At the HSE06 level, a (100) film of PdZrSb2 (about 8 Å thick (on the ordered crystal's own axes), with As for the outermost Sb) shows an electron work function of 4.45 eV.
At the r2SCAN level, the (110) orthorhombic ZnZr3N surface (space group Cmcm, No. 63) (9.5 Å thick film) shows an electron work function of 3.23 eV.
According to N12, the (111) cubic Co6Hf2B surface (space group Fm-3m, No. 225) (17.2 Å thick film) has an electron work function of 4.50 eV.
According to r²SCAN-L, the (101) surface of VAu3 (space group P4/nmm) (9.1 Å film) has an electron work function of 4.68 eV.
According to HSE06+D3(BJ), a two-dimensional structure of orthorhombic VTe5 (space group Cmcm, No. 63) (number of layers: 2) (remark: doubtful: the k-mesh, or the interpolation on it, may be too coarse) has an electron work function of 4.40 eV.
According to r²SCAN+D3(BJ)-ATM, the (001) surface of RuRh5Al6 (space group Immm) (12.6 Å film) has an electron work function of 4.79 eV.
At the r2SCAN level, the (100) tetragonal GaRhSr surface (space group P4/nmm, No. 129) (4.4 Å thick film) shows an electron work function of 3.07 eV.
At the r²SCAN+SOC level, the (11-20) surface of SrScPt2Ga2 (space group P-3m1) (8.8 Å film) shows an electron work function of 3.63 eV.
According to HSE12s, the (110) tetragonal AlLa5Mg4 surface (space group P4/mmm, No. 123) (10.9 Å thick film) has an electron work function of 3.11 eV.
At the PBEsol level, the (110) cubic AlNiRuMg surface (space group F-43m, No. 216) (4.2 Å thick film) shows an electron work function of 3.96 eV.
According to PBEsol, the (100) tetragonal Ba4PBiO surface (space group I4mm, No. 107) (7.7 Å thick film) has an electron work function of 2.57 eV.
According to OFR2, the (001) orthorhombic Al2IrLa surface (space group Cmcm, No. 63) (11.0 Å thick film) has an electron work function of 3.78 eV.
At the PBEsol level, the (0001) surface of V3Ru2Fe2 (space group R-3m) (5.9 Å film) (remark: doubtful) shows an electron work function of 4.33 eV.
At the HSE06 level, the (10-10) rhombohedral GaCu2AgSc4 surface (space group R-3m, No. 166) (4.0 Å thick film) shows an electron work function of 3.22 eV.
At the r2SCAN level, the (100) monoclinic chromium diarsenide surface (space group C2/m, No. 12) (7.6 Å thick film) shows an electron work function of 4.73 eV.
At the PBEsol level, a (001)-oriented slab of Co4SrGe6 (thickness: approx. 8 Å, indexing: ordered cell, substitution: Pb for outermost Ge) shows an electron work function of 4.28 eV.